{"formula": "Y2MgCu", "sg": "P4/mmm", "xc": "DFT-r2SCAN", "G [GPa]": 28.5, "Young's modulus (Y) [GPa]": 72.6, "negative ratio of transverse to axial strain": 0.27, "theoretical density [g/cm^3]": 4.51, "incompressibility K [GPa]": 52.6, "universal anisotropy": 0.74}
{"formula": "orthorhombic ScHf2NiIr2Al3", "sg": "Amm2", "xc": "DFT-r2SCAN", "ρλ along the worst axis [×10⁻¹⁶ Ω m²]": 36.7}
{"formula": "monoclinic Ba2AgZnN", "sg": "P2_1/m", "xc": "r²SCAN+rVV10", "atomic volume [Å³ per atom]": 27.0}
{"formula": "orthorhombic Y3RhIr2ZnSn2", "sg": "Amm2", "xc": "DFT-r2SCAN", "density of states at the Fermi level [per eV per atom]": 0.57}
{"formula": "Mg2Al", "sg": "Cmcm", "xc": "DFT-r2SCAN", "unscreened intraband plasma energy [eV]": 8.04, "lowest bare plasma energy over all polarisations [eV]": 7.62, "lowest plasmon energy [eV]": 12.56, "localised surface plasmon Q factor (−ε1/ε2) for 633 nm light": 2.0, "solar-weighted absorptance of an optically thick sample [%]": 13, "visible light transmittance of a 10 nm film [%]": 16}
{"formula": "monoclinic Mg4Al3", "sg": "C2/m", "xc": "DFT-r2SCAN", "R at λ = 450 nm [%]": 88, "R at λ = 550 nm [%]": 87, "R at λ = 633 nm [%]": 86, "R at λ = 650 nm [%]": 85}
{"formula": "orthorhombic Ni2RhP", "sg": "Cmcm", "xc": "DFT-r2SCAN", "compression modulus [GPa]": 236}
{"formula": "tetragonal Nb3Mo2Au", "sg": "P4/mmm", "xc": "DFT-r2SCAN", "molybdenum electric field gradient (Vzz) [×10²¹ V/m²]": 1.94, "asymmetry parameter of the electric field gradient at Mo": 0.00, "abs(CQ) for Mo [MHz]": 1.03, "highest-frequency Mo NQR line [MHz]": 0.310}
{"formula": "tetragonal Cr2Th3N6", "sg": "I4/mmm", "xc": "DFT-HSE06", "theoretical Eg [eV]": 0.00}
{"formula": "Bi2Ga4O9", "sg": "Pbam", "xc": "DFT-r2SCAN", "elastic stiffness C11 [GPa]": 144, "elastic stiffness C12 [GPa]": 77.5, "elastic stiffness C13 [GPa]": 60.4, "elastic stiffness C22 [GPa]": 164, "elastic stiffness C23 [GPa]": 70.2, "elastic stiffness C33 [GPa]": 221}
{"formula": "rhombohedral Fr3Os2O8", "sg": "R-3m", "xc": "DFT-r2SCAN", "Os 5d PDOS per atom integrated over occupied states": 5.0, "EF-referenced center of mass of the occupied Os 5d partial DOS [eV]": -6.91, "O 2p PDOS per atom integrated over occupied states": 4.8, "EF-referenced center of mass of the occupied O 2p partial DOS [eV]": -4.93}
{"formula": "monoclinic TlPmSiS4", "sg": "P2_1/m", "xc": "r²SCAN+rVV10", "E_f [eV atom⁻¹]": -1.37}
{"formula": "monoclinic HgZrF5", "sg": "P2_1/c", "xc": "DFT-r2SCAN", "average volume of mercury atoms by Bader partitioning [Å³]": 25.3, "average volume of zirconium atoms by Bader partitioning [Å³]": 9.3, "average volume of fluorine atoms by Bader partitioning [Å³]": 13.3}
{"formula": "cubic Y2IrZn", "sg": "Fm-3m", "xc": "DFT-r2SCAN", "Y 4d PDOS per atom integrated over occupied states": 2.3, "EF-referenced center of mass of the occupied Y 4d partial DOS [eV]": -2.33, "Ir 5d PDOS per atom integrated over occupied states": 8.1, "EF-referenced center of mass of the occupied Ir 5d partial DOS [eV]": -2.52, "Zn 3d PDOS per atom integrated over occupied states": 9.9, "EF-referenced center of mass of the occupied Zn 3d partial DOS [eV]": -7.51}
{"formula": "monoclinic Zn2TeSe", "sg": "Cm", "xc": "r²SCAN+rVV10 shifted to the HSE06 gap", "theoretical absorption edge offset above Eg [eV]": 0.16, "energy at which direct absorption first reaches 10 per micrometre [eV]": 3.40, "direct-transition absorption coefficient α(589 nm) [per μm]": 0.00, "photovoltaic efficiency limit of a 0.5 μm film from direct optical transitions [%]": 16.7}
{"formula": "rhombohedral Ca3Te2", "sg": "R-3m", "xc": "r²SCAN+rVV10", "remark": "metallic, and in good metals electrons carry most of the heat", "Pugh ratio (K/G)": 1.94, "vl [km s⁻¹]": 3.87, "shear sound velocity [km s⁻¹]": 2.14, "average acoustic velocity [km s⁻¹]": 2.39, "TD [K]": 215, "κL,min [W/m-K]": 0.42}